DFT results

Within RPBE, the (0001) facet of h-W2N3 is found to have an adsorption energy of H by RPBE of -1.41 eV.
Within r²SCAN+rVV10, Be12Cd3PoTe14 (Imm2, #44) is found to have a volume of 24.6 Å³ per atom.
ZnGa2GeP4 (I-42m) was studied in G₀W₀@r²SCAN, before the exciton, where its computed band gap by G0W0, before the exciton equals 2.17 eV.
Zr2RuSb2 (F-43m) was studied in DFT-r2SCAN, where its volume equals 23.2 Å³ per atom.
Within DFT-r2SCAN, the (2 1 0) facet of PtMn (Pnma, #62) is found to have a surface energy of 1.60 J/m².
Ga37As34 (P3, #143) was studied in r²SCAN+rVV10, where its density equals 5.29 g/cm³, its energy above competing phases equals 53 meV/atom, its cohesive energy equals 3.41 eV/atom and its states at Fermi level equals 0.09 per eV per atom.
Within DFT-HSE06, Ga2Zn2S5 (P1, #1) is found to have a computed band gap of 2.77 eV.
Within DFT-r2SCAN, GaPtPd (Pnma, #62) is found to have a volume of 14.8 Å³ per atom.
Mg8CdMo15O32 (Cm) (carriers: electrons) was studied in DFT-HSE06 (remark: or more, without spin-orbit coupling), where its electron mass in HSE06, in the heaviest direction equals 50 mₑ.
CoLuSi (P4/nmm, #129) was studied in DFT-r2SCAN, where its energy of formation equals -0.71 eV per atom.
Pt8OsCo23 (Amm2, #38) was studied in DFT-r2SCAN, where its energy of formation equals -0.08 eV per atom.
Pt4Ge8P (P4mm, #99) was studied in DFT-r2SCAN, where its computed band gap equals 0.00 eV.
In4PtCa (Cmcm, #63) was studied in DFT-r2SCAN, where its net moment equals 0.00 μB per atom.
In6Pd5Ni13N4 (P4/mmm, #123) was studied in DFT-r2SCAN, where its bulk modulus equals 182 GPa.
The (0001) facet of ScH2I (P-3m1, #164) was studied in DFT-r2SCAN, where its surface energy equals 0.03 J/m².
Nb3Ru2O10 (P4_2/mnm, #136) was studied in r²SCANh, where its largest atomic moment equals 0.51 μB, its magnetisation equals 0.07 T and its lead of parallel spins over the best other order equals 1 meV per magnetic atom.
CdF2·2H2O (I-4m2) was studied in r²SCAN+D4, where its bulk modulus equals 60 GPa.
Within DFT-r2SCAN, the (001) surface of CaCu2GeS4 (I-42m) is found to have an ionization potential of 5.47 eV.
Within r²SCAN+rVV10, Zn2Mg9As4Te5 (R-3m, #166) is found to have a shear modulus of 31 GPa.
Within DFT-r2SCAN, Al7AuSr2 (P-4m2, #115) is found to have a net moment of 0.00 μB per atom.
VAlO3 (R-3, #148) was studied in DFT-r2SCAN, where its energy of formation equals -2.95 eV per atom.
Within DFT-PBEsol, the (11-20) facet of PbSiC2 (P3m1, #156) is found to have a work function of 4.77 eV.
Within DFT-HSE06, InLaN2 (Pmc2_1, #26) is found to have an energy of formation of -0.61 eV per atom.
Within DFT-r2SCAN, Mo2Nb2O11 (P2_1/c, #14) is found to have a shear modulus of 55 GPa and a Young's modulus of 144 GPa.